r²SCAN+SOC gives Ga3Bi3Te4Se2 (P-1) (remark: doubtful: it includes the strain energy of another functional's geometry) an alloy formation enthalpy from the R-3m parent compounds GaBiTe2 and GaBiSe2 of 14.14 meV per atom.